{"compound": "monoclinic Ba2Sr2Ga3", "space_group": "#12", "method": "r2SCAN", "mean Bader charge on barium atoms [e]": 0.98, "mean Bader charge on strontium atoms [e]": 1.20, "mean Bader charge on gallium atoms [e]": -1.46}
{"compound": "monoclinic MgMnF4", "space_group": "#14", "method": "r²SCAN+U", "mean Bader charge on magnesium atoms [e]": 1.80, "mean Bader charge on manganese atoms [e]": 1.66, "mean Bader charge on fluorine atoms [e]": -0.86}
{"compound": "hexagonal LaRh3Si2", "space_group": "#191", "method": "r2SCAN", "mean Bader charge on lanthanum atoms [e]": 1.62, "mean Bader charge on rhodium atoms [e]": -0.88, "mean Bader charge on silicon atoms [e]": 0.51}
{"compound": "AuTlSb", "space_group": "Pna21", "method": "r²SCAN+rVV10", "mean Bader charge on gold atoms [e]": -0.61, "mean Bader charge on thallium atoms [e]": 0.36, "mean Bader charge on antimony atoms [e]": 0.25}
{"compound": "monoclinic Al2Se2S", "space_group": "#12", "method": "r²SCAN+rVV10", "mean Bader charge on aluminum atoms [e]": 2.28, "mean Bader charge on selenium atoms [e]": -1.47, "mean Bader charge on sulfur atoms [e]": -1.61}
{"compound": "trigonal CsLiRe2O8", "space_group": "#164", "method": "r2SCAN", "mean Bader charge on cesium atoms [e]": 0.92, "mean Bader charge on lithium atoms [e]": 0.93, "mean Bader charge on rhenium atoms [e]": 2.92, "mean Bader charge on oxygen atoms [e]": -0.96}
{"compound": "tetragonal GdYCu2O2S2", "space_group": "#99", "method": "r2SCAN", "mean Bader charge on gadolinium atoms [e]": 2.07, "mean Bader charge on yttrium atoms [e]": 2.17, "mean Bader charge on copper atoms [e]": 0.42, "mean Bader charge on oxygen atoms [e]": -1.38, "mean Bader charge on sulfur atoms [e]": -1.17}
{"compound": "chalcopyrite TlCuS2", "method": "r2SCAN", "mean Bader charge on thallium atoms [e]": 0.87, "mean Bader charge on copper atoms [e]": 0.56, "mean Bader charge on sulfur atoms [e]": -0.72}
{"compound": "Eu2Pb", "space_group": "Pnma", "method": "r2SCAN", "mean Bader charge on europium atoms [e]": 1.05, "mean Bader charge on lead atoms [e]": -2.10}
{"compound": "orthorhombic K2EuF5", "space_group": "#62", "method": "r2SCAN", "mean Bader charge on potassium atoms [e]": 0.89, "mean Bader charge on europium atoms [e]": 2.28, "mean Bader charge on fluorine atoms [e]": -0.81}
{"compound": "SrPdIO6", "space_group": "C2", "method": "r2SCAN", "mean Bader charge on strontium atoms [e]": 1.72, "mean Bader charge on palladium atoms [e]": 1.31, "mean Bader charge on iodine atoms [e]": 3.58, "mean Bader charge on oxygen atoms [e]": -1.10}
{"compound": "orthorhombic BaLaMnO4", "space_group": "#62", "method": "r²SCAN+U", "mean Bader charge on barium atoms [e]": 1.55, "mean Bader charge on lanthanum atoms [e]": 2.11, "mean Bader charge on manganese atoms [e]": 1.70, "mean Bader charge on oxygen atoms [e]": -1.34}